Simulation summary

The (100) facet of rhodium palladium arsenide RhPdAs in P4/nmm (thickness t = 3.9 Å) was studied in r2SCAN, where its work function equals 4.71 eV.
Within HSE06, intermetallic TiNi8 (100) in I4/mmm (thickness t = 7.4 Å) is found to have a work function of 4.31 eV.
The (10-10) facet of zirconium rhodium germanide ZrRh3Ge2 in P63/mmc (thickness t = 3.7 Å) was studied in r2SCAN+SOC, where its work function equals 4.59 eV.
Within LDA, the (10-10) facet of magnesium zirconium antimonide MgZrSb2 in P-3m1 (thickness t = 14.1 Å) is found to have a work function of 4.79 eV.
Within PBEsol, the (100) surface of MgTi2Ga2 in P4/mbm (10.4 Å film) is found to have a work function of 3.80 eV.
Within PBEsol, the (100) surface of Au3SbBi2 in Cmcm (20.4 Å film) is found to have a work function of 4.30 eV.
Within mBEEF, AsGeY2 (001) in Cmcm (thickness t = 7.9 Å) is found to have a work function of 3.37 eV.
Within r2SCAN, the (11-20) facet of scandium zirconium tin carbide ScZrSnC in P-6m2 (thickness t = 6.7 Å) is found to have a work function of 3.07 eV.
intermetallic Sc4AgZn2Al (10-10) in R-3m (thickness t = 6.8 Å) was studied in N12, where its work function equals 3.16 eV.
Au6Bi2Ge (0001) in P-3m1 (thickness t = 12.3 Å) was studied in PBEsol, where its work function equals 4.65 eV.
intermetallic CaNbRh2 (110) in P4/mmm (thickness t = 6.7 Å) was studied in PBEsol, where its work function equals 3.71 eV.
A (100) film of Ca3Mg2Al7 (about 14 Å thick (on the ordered crystal's own axes), with Sn for the outermost Al) was studied in PBEsol (remark: doubtful: a label or description may not fit the structure that was computed), where its work function equals 3.46 eV.
The (110) facet of barium gallium oxide Ba4GaO in Pmn21 (thickness t = 12.4 Å) was studied in vdW-DF3-opt2, where its work function equals 2.60 eV.
Within PBEsol, intermetallic PdCu2Sn2 (11-20) in P-6m2 (thickness t = 8.8 Å) is found to have a work function of 4.63 eV.
Within LDA, intermetallic Zr2Co2Sn (100) in Cmmm (thickness t = 7.7 Å) is found to have a work function of 3.69 eV.
Within LDA, a (001)-oriented film of intermetallic Ta2Rh2In (film thickness ~8 Å, plane indexed on the ordered lattice) is found to have a work function of 3.99 eV.